First-principles data

Within PET-OMat-S (machine-learned potential), a neutral boron vacancy defect in InBPSb in R3m, rhombohedral (relative to the pure elements, supercell of 28 atoms) is found to have a formation energy of 0.67 eV. Within DFT-PBE, NbTa2C3(001) surface in I4/mmm, tetragonal (slab thickness = 20.2 Å) is found to have a surface energy per unit area of 1.39 J/m2. Within DFT-PBEsol, NbLaBa2O6 in C2/m, monoclinic is found to have a heat of formation of -3.11 eV/atom. Ag4KCsCl4IBr in Pm, monoclinic was studied in DFT-PBEsol (remark: doubtful), where its direction-averaged hole mass m_h (harmonic mean) equals 2.277 m₀. Hf2SnGeO8 in P2, monoclinic was studied in SevenNet-l3i5 (machine-learned potential), where its Hill shear modulus equals 71.36 GPa, its VRH-averaged elastic modulus E equals 188.9 GPa, its maximum zone-centre vibrational frequency of the computational cell equals 748.7 cm-1, its SnGe3O8–SnHf3O8 mixing energy (P2 endmembers as reference) equals 15.28 meV per atom, its polycrystalline Poisson's ratio ν (Hill average) equals 0.324 and its longitudinal acoustic velocity (polycrystalline average) equals 5.833 km/s. A (110) slab of copper (Cu) in Fm-3m, cubic (slab thickness = 5.1 Å) was studied in AM05 (remark: doubtful), where its DOS within ~0.2 eV of E_F equals 0.383 states/eV per atom. Within revPBE+D3(BJ), a cadmium substitutional on indium in AlInN2 in Pmc21, orthorhombic (at a (001) biaxial strain of +0.8% (ordered structure's axes), site fraction 1/8) (remark: doubtful: it includes the strain energy of another functional's geometry) is found to have a substitutional energy of 2.22 eV. A neutral fluorine interstitial in Bi2Mg2Ba in P-3m1, trigonal (30-atom simulation cell, +1.5% equibiaxial strain parallel to (0001)) was studied in DFT-PBE, where its largest atomic shift in the host crystal equals 0.243 Å.